According to rev-vdW-DF2, the reaction Ni(tmeda)Cl2* + H* → Ni(tmeda)Cl* + HCl* on Al/Ni-terminated NiAl(110) precovered with 11.0 H per nm² (1.64 nm² cell, tmeda: tetramethylethylenediamine) has a Ni-Cl bond length in the transition state (breaking bond) of 3.48 Å, a dTS(Cl-H), forming bond of 1.75 Å, a rigid-slab imaginary frequency at the first-order saddle point, given as a positive number of 343 cm^-1, a q_Bader(ads) at the TS of -0.49 e and a ZPVE correction to the forward barrier height of -0.06 eV.

According to r²SCAN on HSE06 geometries, S on As's site next to a vacancy of Ga in zinc-blende GaAs [F-43m] (charge -1, spin 1/2, about Cs symmetry, nucleus: As with 4 Ga at 2.45 to 2.50 Å, 4.17 Å from the atom with the most spin, mean of 2 alike) has a ⁷⁵As nuclear quadrupole coupling constant of 14.8 MHz and a spin density integrated over the atom's Voronoi cell of 0.041 electrons.

According to ωB97M-V/SMD//B3LYP-D4, the first transition state in the aqueous cleavage of the B-N bond of B(NH2)(OH)-NHB(NH2)2 (a cluster model of boron nitride) by H3PO4 (3 further explicit waters, etchant at 1 mol/L, associative path; at this point: B-O forms and H transfer) has a Wiberg bond index of the B–N bond to the leaving group of 1.03, a charge of the central B in Knizia's intrinsic atomic orbital scheme of 0.85 e, an IAO charge on the leaving N of -0.84 e and a Wiberg bond index (WBI) for the incipient B–O bond of 0.22.

According to HISS, the fluorine–oxygen-vacancy complex in the vicinity of the Si(001)–HfO2 interface (a-HfO2 region, 2.7 Å from interface 1 (top face of Si(001) facing HfO2)) (remark: one site in one model; a nearby site is lower; a lower state of another sort isn't counted; a lower structure may be missing; not checked against measurements) has an energy of passivation with F2 molecules as the source or sink of atoms (EF midway between the Si VBM and CBM, negative if exothermic) of -5.18 eV and an energy change on passivation by HF, giving off 1/2 H2, with the Fermi level at the centre of the silicon band gap (negative if energy is released) of -2.14 eV.

According to r²SCAN+rVV10, layered hexagonal (held flat) ZnO with La on 12.5% of the cation sites and compensating vacancies on 6.25% of the cation sites (stress-free, one quasi-random Zn39La6O48 cell) has a cell volume normalized per cation site of 23.89 Å3 and a c/a ratio of 1.342.

According to r²SCAN+rVV10, one K adatom on defective free-standing monolayer 1T-PtSe2 (one Pt vacancy) (at the first-order saddle point of the penetration path) has a z coordinate relative to the sheet's mid-plane of 1.04 Å, a Bader charge on the K atom of 0.78 e, a nearest-neighbour K–Se distance of 2.93 Å and an E_def of the sheet of 2.09 eV.

At the ωB97M-V/SMD//B3LYP-D4 level, the conversion of NH2OH and SiH(OH)(SiH3)2 to Si(OH)(ONH2)(SiH3)2 and H2 in an aqueous medium (1 mol dm⁻³ in pure water, undissociated forms, no explicit solvent) (remark: checked against only a few measurements) shows a reaction free energy at 25 °C of -66.1 kJ/mol and an electronic reaction energy of -66.8 kJ/mol.

According to DD-PBE0 on HSE06 geometries, a nearest-neighbor Zn_Sn–F_O pair in rutile SnO2 (0 charge state, S = 1/2, symmetry close to Cs) has a net spin magnetization summed over all F sites of 0.00 electrons, a net spin magnetization summed over all O sites of 1.02 electrons, a net spin magnetization summed over all Sn sites of -0.01 electrons and a net spin magnetization summed over all Zn sites of 0.00 electrons.